First-principles data

PET-OMat-S (machine-learned potential) predicts that Ni substituting for Pd (10-fold site) in ScPdSn (P-62c) (1 in 12) has a substitutional energy of 0.8 eV.

r2SCAN meta-GGA gives antimony substituting for tantalum in C15 TaV2 (on 1 of 8 sublattice sites) an average DOS within approximately ±0.4 eV of the Fermi level of 1.145 states/eV per atom.

HSE06 hybrid DFT gives Cu substituting for Si (site 1 of 3) in Nb5Si3 (Fmmm) (1 in 12) an average DOS within approximately ±0.4 eV of the Fermi level of 0.273 states/eV per atom.

TASK gives the (11-20) surface of lithium strontium phosphide LiSrP (P63/mmc, No. 194) (slab thickness = 8.7 Å) an electron affinity χ of 0.5 eV.

HSE06 hybrid DFT predicts that the (11-20) surface of scandium tin bismuth nitride Sc4SnBiN2 (P-6m2, No. 187) (slab thickness = 6.6 Å) (remark: doubtful: it includes the strain energy of another functional's geometry) has an E_surf of 1.2 J/m^2.

r2SCAN meta-GGA gives Sr5CaZn4Ga2 intermetallic (P3m1, No. 156) a heat of formation of -0.3 eV atom⁻¹.

HSE06 hybrid DFT gives BaAlAsPO8 (P3m1, No. 156) an average DOS within approximately ±0.4 eV of the Fermi level of 0.454 states/eV per atom.

PET-OMat-S (machine-learned potential) predicts that yttrium substituting for strontium in orthorhombic SrSnO3 (Pnma, No. 62) (on 1 of 8 sublattice sites) has a substitutional energy of -1.4 eV.